Computed values

At the DFT (r2SCAN) level, HfGaAl (P-6m2) shows a density of 8.890 g/cm3, an avg. NN distance rNN of 2.655 Å, an a of 4.334 Å, a lattice parameter c of 3.160 Å and an average Hf-site bond length (14 nearest neighbors) of 2.988 Å.
At the hybrid DFT (HSE06) level, TiTa2NbC4 (P4/mmm) (remark: doubtful) shows an electronic density of states near the Fermi level (within about 0.2 eV) of 0.271 states/eV per atom.
According to PET-OMat-S (machine-learned potential), Hf2RhNi (P4/mmm) has a volume per atom of 16.7 A^3/atom.
At the DD-RSH-CAM level, Sb4O2S2TeSe (Cm) (uniaxial strain ∥ [010]: +2%, transverse dimensions constant) shows a calculated bandgap of 1.46 eV.
At the DFT (LDA) level, Ag2Sc4BiAsSe4 (C222) (remark: doubtful) shows a directionally averaged hole effective mass (harmonic mean) of 3.388 m₀.
According to AM05, SrZn3O4 (Pm-3m) has an electronic density of states near the Fermi level (within about 0.2 eV) of 0.186 states/eV per atom, a Hill-averaged shear modulus GH of 68.56 GPa, a Hill Young's modulus EH of 176.2 GPa, a C11 of 230.2 GPa, a C12 of 90.11 GPa and a C44 of 67.59 GPa.
At the PET-MAD-S 1.6+D3(BJ) (machine-learned potential) level, PdPbF6 (R-3) (+2% (0001) biaxial strain) shows a volume per atom of 15.3 A^3/atom.
According to DFT (r2SCAN), Ba6Se3TeS2 (C2/m) (-2% biaxial strain in the (001) plane) has a longest Se bond length in the first coordination shell of 3.345 Å and an out-of-plane strain normal to (001) of 1.300 %.